DFT results

With r²SCAN+rVV10, we obtain for RuO4 adsorbed on a full inhibitor layer of butyl(dimethylamino)dimethylsilane (bound by SiMe2(nBu)(NMe2) → SiC8H20N* + ½ H2; 1.3 per nm²) on clean Cu(111) (1.48 nm² cell) (remark: not checked against measurements) a molecular adsorption energy (negative if bound) of -4.08 eV.
Calculations on (cyclopentadienyl)indium adsorbed on a full inhibitor layer of aniline (bound by aniline + OH* → C6H6N* + H2O; 4.5 per nm²) on amorphous Al2O3 with 7.2 OH per nm² (1.11 nm² cell) with r²SCAN+rVV10 (remark: not checked against measurements; one patch of a glass that a learned potential made; the slab has a lower form) yield a molecular adsorption energy (negative if bound) of -0.35 eV.
Calculations on trimethylindium adsorbed on a full inhibitor layer of aniline (bound by aniline + OH* → C6H6N* + H2O; 4.2 per nm²) on amorphous HfO2 surface bearing 6.7 OH groups per nm² (1.19 nm² cell) with r²SCAN+rVV10 (remark: not checked against measurements; one patch of a glass that a learned potential made) yield a molecular adsorption energy (negative if bound) of -0.67 eV.
With optB88-vdW//r²SCAN+rVV10, we obtain for MoF6 adsorbed on a full inhibitor layer of 3-hexyne (bound by hexyne → C6H9* + ½ H2; 3.3 per nm²) on bare Mo(110) (1.54 nm² cell) (remark: not checked against measurements; it binds more strongly between the inhibitors; the adsorbed precursor is ionized, so this holds only at about one per cell) a molecular adsorption energy (negative if bound) of -1.42 eV.